α-cristobalite SiO$_{2}$(101) with single silanols (one OH per surface Si) at 4.9 per nm², reaction O-Mn(C5H5)* + HCOOH → O-Mn(O2CH)* + CpH (co-reactant's ligand exchange; following O-H* + MnCp2 → O-Mn(C5H5)* + CpH; the grafted Mn is bonded to one O and one OH of the surface), 1.63 nm² cell by transition-state theory on rev-vdW-DF2//r2SCAN+rVV10 (remark: r2SCAN+rVV10 missed its lab check on barriers; the products lie above the transition state; the reference surface isn't in its lowest form; the reference surface relaxed to a lower form; the surface rearranged as it relaxed) => log10 k$_{ads}$→TS (k in s⁻¹) at 100 °C 9.7, log10 k$_{ads}$→TS (k in s⁻¹) at 200 °C 10.4, log10 k$_{ads}$→TS (k in s⁻¹) at 300 °C 10.9, log10 k$_{ads}$→TS (k in s⁻¹) at 400 °C 11.2
β-Si3N4(0001) with 6.0 NH2 and 6.0 NH per nm², etch step (*N)2(*NH)Si(NH2) + HF(g) + HF(g) → (*N)(*NH)SiF(NH2) + *NH + HF(g) (HF breaking the Si-N back bond (to *N), with a second HF as the proton's relay), 1.50 nm² cell by transition-state theory on RPBE//r2SCAN+rVV10 (remark: r2SCAN+rVV10 missed its lab check on barriers; a higher saddle may lie on the way; the products lie above the transition state; the saddle covers only a later part of the step) => log10 k$_{ads}$→TS (s⁻¹) at 25 °C, adsorbed state as reactant -25.0, log10 k$_{ads}$→TS (s⁻¹) at 250 °C, adsorbed state as reactant -8.9, log10 k$_{ads}$→TS (s⁻¹) at 600 °C, adsorbed state as reactant -0.3